DFT results

ωB97M-V//ωB97X-D3(BJ) run on gaseous HfCl3(NEtMe), name: trichloro(ethylmethylamido)hafnium (remark: not checked against measurements) finished: IP_vert = 9.04 eV, adiabatic ionisation potential (AIP) = 8.44 eV, adiabatic electron affinity (EA_a) = 0.60 eV, vertical photodetachment energy of the anion = 1.62 eV
HISS run on monoclinic zirconia, osmium at the zirconium position (Os_Zr), spin state with total moment 1 μB for defect charge -1 and 0 μB for defect charge -2 (remark: this method missed its lab check) finished: charge-state transition level (−/2−) referenced to the VBM = 5.23 eV, charge-state transition level (−/2−) under the CBM = 0.91 eV
r2SCAN molecular dynamics run on copper (111) (clean starting surface, added chlorine coverage 4.6 nm⁻²), recoil ejection of Cl from the surface, 0.66 nm² slab at 0 K, outermost Cl with 3 bonds to substrate Cu, launched at 3.74 eV along the outward normal, single run finished: maximum attractive force on the departing Cl atom = 1.84 eV/Å, displacement of Cl along the outward surface normal at the maximum restoring force = 0.76 angstrom, ejection angle from the surface normal as the Cl clears the surface = 1 degrees, surface-parallel component of the Cl kinetic energy at escape = 0.00 eV, kinetic energy E_k of the slab as the chlorine atom comes free of the surface = 0.07 eV, max atomic displacement (slab atoms, at the time of Cl escape) = 0.14 angstrom
LAK on r2SCAN geometries run on low-density non-crystalline InGaZnO4 (mass density 4.75 g/cm³), O atom (neighbours Ga at 1.91 Å (which has 3 O), Zn at 2.12 Å (4 O), In at 2.21 Å (4 O), In at 2.27 Å (5 O); 2.45 Å from the defect) at an O vacancy (charge +1; the missing O was bonded to 2 In and 1 Ga; nearest metals Ga at 1.7 Å, In at 2.0 Å, In at 2.3 Å, Ga at 3.3 Å and Zn at 3.8 Å) (remark: a learned potential made the glass; this form is never the stable one in HSE06) finished: s-like net spin within the atom's PAW radius = 0.009 electrons, p-orbital spin population in the atom's PAW sphere = 0.065 electrons
RPBE//r2SCAN+rVV10 run on MgCl2(s) (space group R-3m), etch reaction MgCl2(s) + 2 CH4(g) → Mg(CH3)2(g) + 2 HCl(g) (remark: only r2SCAN+rVV10 has a lab check's verdict) finished: net reaction energy per atom removed = 5.92 eV
rev-vdW-DF2 on r2SCAN+rVV10 geometries run on one Ga atom on free-standing monolayer GaS with one S vacancy in the upper face (remark: not checked against measurements) finished: through-sheet diffusion barrier from above, starting at the landing site = 2.40 eV, activation energy for passing through the sheet from below, starting from the landing site = 2.29 eV, E_b for penetration through the sheet, from the most stable site = 2.09 eV
HSE06 ΔSCF on r2SCAN+rVV10 geometries run on hydroxylated α-Al2O3(0001), with 15.3 bridging OH per nm², Hf atom (bonded to 4 Br, and to 3 O of the surface) of intact adsorbed HfBr4, coverage 0.73 per nm² (remark: its lab check passed, but had no case like this; its calibration, in a metal, may not carry over; less sure for a transition metal in a compound) finished: Hf 4f7/2 BE (vs. E_vac of the adsorbate-free surface, one-point calibration to experiment) = 21.31 eV
r2SCAN-D4/SMD//B3LYP-D4 run on cleavage of the Si–O bond in the Al silicate model cluster Si(OH)3-OAl(OH)2(H2O) by aqueous HF, explicit solvation by 3 further H2O, 1 mol dm⁻³ etchant, by an associative mechanism (remark: this method missed its lab check; the metal has fewer neighbors than in many solids, so may react far more easily than its film; the metal may hold too few waters; forms with a further bridge, which can be much lower, were left out) finished: ΔG‡ at 25 °C (maximum rise in G from the reactants or any prior minimum) = 53.1 kJ mol⁻¹, base-10 logarithm of the per-bond Eyring rate in s⁻¹ at 25 °C and an etchant concentration of 1 mol L⁻¹ = 3.5
r2SCAN-D4/SMD//B3LYP-D4 run on the aqueous cleavage of the B-O bond of B(OH)F-OSi(OH)3 (a cluster model of borosilicate glass) by water (helped by H3PO4), 3 further explicit waters, etchant at 1 mol/L, an alternative to the lowest path found, associative path (remark: this method missed its lab check) finished: ΔG‡ at 25 °C (maximum rise in G from the reactants or any prior minimum) = 54.2 kJ mol⁻¹
PBEsol on rescaled r2SCAN geometries run on ruthenium (space group P63/mmc), P bound to a monovacancy, P coordination: 12 Ru, incl. E_f(vacancy), P source: P2 gas (remark: not checked against measurements) finished: solution energy without ZPE correction = -1.00 eV, solution energy including r2SCAN zero-point energy = -1.00 eV
rev-vdW-DF2 run on O migration toward the interior of NiSi at its Ni/Si-terminated (111) facet, axes b < a < c, the most weakly bound atom of an adsorbed layer of 5.2 O atoms/nm² (4 per cell), with the others left on the surface, from its most stable site on the surface to that up to 2.15 Å deep (remark: not checked against measurements; the layer reconstructs the surface, and other reconstructions may be lower; the saddle leads to a state with a displaced host atom) finished: effective barrier for the overall process, ZPE not included = 2.18 eV
GGA-PBEsol run on antipolar ZrO2 (orthorhombic, Pbca, No. 61) with cation-site occupancies of 6.25% Al and 6.25% Sc and a compensating O-site vacancy fraction of 3.12%, no applied stress, one SQS realization with cell contents Zr28Al2Sc2O62 (remark: not checked against measurements) finished: calculated band gap E_g (counting any defect levels) = 3.60 eV